Computed values

GGA-PBEsol gives fluorite-type O₂Sn a relative energy vs. the Pnma polymorph of 92.87 meV per atom.